When an isolated system of one neutral nitrogen atom and one neutral arsenic atom (lowest electronic state found, relative to the separate atoms) is calculated with scalar-relativistic ωB97M-V (remark: not checked against measurements), the two-body interaction energy at 0.4 Å separation is 921.0 eV, the two-body interaction energy at 0.45 Å separation is 655.3 eV, the two-body interaction energy at 0.5 Å separation is 477.6 eV, the two-body interaction energy at 0.6 Å separation is 269.8 eV, the two-body interaction energy at 0.7 Å separation is 162.6 eV and the two-body interaction energy at 0.8 Å separation is 99.52 eV. When the gas-phase reaction AlH(CH3)I → Al(CH3) + HI is calculated with r²SCAN+rVV10//PBE0-D3(BJ) (remark: the same calculation in ωB97M-V missed its lab check on main-group barriers; the saddle lies below the separated products), the ΔH‡(298 K), single step is 236.2 kJ mol⁻¹. We ran r²SCAN on one added water molecule (whole or as two hydroxyls) in amorphous In-Ga-Zn oxide (In:Ga:Zn = 3:2:1) (charge 0, as two hydroxyls, with O bonded to Ga at 1.88 Å, In at 2.24 Å, and O bonded to Ga at 1.98 Å, In at 2.19 Å, In at 2.37 Å) (remark: a learned potential made the glass) and found that its highest harmonic wavenumber of the defect with the host atoms frozen is 3367 1/cm and its ⟨q_Bader⟩ of those O atoms is -1.30 e. When a shorted capacitor of tetragonal (P4mm) BaTiO3 (001) between Pt(001) electrodes (9 cation planes thick, ending in BaO, fcc Pt strained to fit the film, abrupt single-domain model) is calculated with PBEsol on r²SCAN+rVV10 geometries (remark: the same calculation in HSE06 missed its lab check; the film is so thin that its interfaces distort its middle), the electron barrier Φe at the interface with negative bound polarization charge is 0.47 eV, the EC − EF at the interface that the polarisation points towards is 0.70 eV, the hole injection barrier at the electrode from which the polarization points away is 1.37 eV and the hole injection barrier at the electrode to which the polarization points is 1.14 eV. When the gas-phase dissociation SiCl(NHMe) → SiCl + NHMe is calculated with ωB97M-V//ωB97X-D3(BJ) (remark: not checked against measurements), the BDE at 0 K is 4.34 eV. When the gas-phase reaction TeH(NEt2) → TeH(NHEt) + C2H4 is calculated with CCSD(T)//PBE0-D3(BJ) (remark: not checked against measurements), the one-step activation enthalpy at 298 K is 258.0 kJ mol⁻¹. When a surface O atom (bonded to H, and to Ge of the adsorbate; accepting an H bond from O, donating an H bond to O; 1.4 Å above the adsorbate-free surface's top heavy atom) beside reacted GeF4 (split into F3GeHO (with OH from the slab, with no bond to the surface) and F (on Si)) on SiO2(101) (α-cristobalite, single SiOH: 4.9 nm⁻²) (coverage 0.61 per nm²) is calculated with r²SCAN ΔSCF on r²SCAN+rVV10 geometries (remark: its lab check passed, but had no case like this; other products may be lower), the oxygen 1s ionisation energy referred to the adsorbate-free surface's vacuum level after calibration against a single measured line is 538.75 eV, the O 1s chemical shift referenced to the substrate's own O 1s line is 0.78 eV, the initial-state contribution to the O 1s core-level shift relative to the substrate peak is 0.55 eV and the final-state contribution to the O 1s core-level shift relative to the substrate peak is 0.23 eV. When a Br atom (in Br2Hf; bonded to Hf) of the adsorbed product of the step O-H* + O-HfBr3* → (O)2HfBr2* + HBr (earlier: HfBr4 binds at O-H and loses Br as HBr) on hydroxylated monoclinic HfO2(-111) surface (2.3 terminal OH/nm², 2.3 bridging OH/nm²) (coverage 0.76 per nm²) is calculated with r²SCAN ΔSCF on r²SCAN+rVV10 geometries (remark: its lab check passed, but had no case like this; the product may have lower forms), the bromine 3d5/2 ionisation energy referred to the adsorbate-free surface's vacuum level after calibration against a single measured line is 73.88 eV. When gaseous Ru(NH3) (name: ammineruthenium) is calculated with B2GP-PLYP-D3(BJ)//ωB97X-D3(BJ) (remark: not checked against measurements), the vertical electron detachment energy of the weakly bound anionic fragment complex is 1.04 eV. We ran harmonic transition-state theory on r²SCAN+rVV10//rev-vdW-DF2 on TiCpCl3 dechlorination (TiCpCl3* + AlH2* → TiCpCl2* + AlH2Cl*) on the Al termination of γ-TiAl(110) (remark: the same calculation in rev-vdW-DF2 missed its lab check on barriers; a bond is so stretched that an adsorbate may be little more than its pieces; the energy of spin polarization is rev-vdW-DF2's; the slab's lower magnetic state isn't used) and found that its log10(k_rev/s⁻¹) at 300 °C, per site at unit coverages is -1.2. We ran ωB97M-V/SMD//B3LYP-D4 on the second transition state in the aqueous cleavage of the Si-H bond of Si(OSiH3)(SiH3)2-H (a cluster model of silicon's native oxide) by F⁻ (3 further explicit waters, etchant at 1 mol/L, associative path; at this point: Si-H breaks and H transfer) and found that its Wiberg bond index of the Si–H bond to the leaving group is 0.13, its IAO partial charge of the central Si is 1.07 e and its IAO partial charge of the leaving hydrogen atom is -0.26 e. When the conversion of adsorbed CoCl2 and adsorbed silicon into adsorbed CoCl and adsorbed SiCl on Co(0001) is calculated with harmonic transition-state theory on rev-vdW-DF2 (remark: this method missed its lab check on barriers; the saddle is only one stage's, and another may be higher; DFT didn't follow the whole path), the log₁₀(k1/s⁻¹), forward step, per site with θ = 1 for each adsorbed reactant, T = 200 °C is 9.1, the log₁₀(k1/s⁻¹), forward step, per site with θ = 1 for each adsorbed reactant, T = 300 °C is 9.8, the log₁₀(k1/s⁻¹), forward step, per site with θ = 1 for each adsorbed reactant, T = 400 °C is 10.3 and the log10(k_rev/s⁻¹) at 300 °C, per site at unit coverages is 10.5. We ran PBEsol on r²SCAN geometries on the recoil ejection of F from the surface of fluorinated monoclinic ZrO2(001), with 7.5 bridging F per nm² (kick along the outward normal to the F atom, which has 2 F-Zr bonds to the surface and is outermost, 1.07 nm² cell at 0 K) (remark: not checked against measurements) and found that its unrelaxed removal energy of neutral F (all atoms fixed) is 7.30 eV. We ran LAK on r²SCAN geometries on an O atom (bonded to 2 In and 1 Ga; 3.27 Å from the defect) at an O vacancy (charge 0; the missing O was bonded to 1 In and 2 Ga; nearest metals Ga at 1.6 Å, Ga at 1.8 Å, In at 2.2 Å, Ga at 3.2 Å and Ga at 3.5 Å) in indium gallium oxide (amorphous, 1 In per 2 Ga) (remark: such values missed their lab check; a learned potential made the glass) and found that its electric quadrupole coupling constant C_Q of the O-17 nucleus is 3.85 MHz. We ran vdW-DF2 on BuNH2 adsorbed on bare RuO2(110) (coverage 0.85 per nm², intact) and found that its shortest N_ads–Ru_surf bond distance is 2.23 Å. We ran r²SCAN-D4//ωB97X-D3(BJ) on dissociative electron capture by gaseous HfCl3(NH3) to form the HfCl3⁻ anion and neutral NH3 (remark: not checked against measurements) and found that its 0 K thermochemical limit for the reaction is -0.10 eV.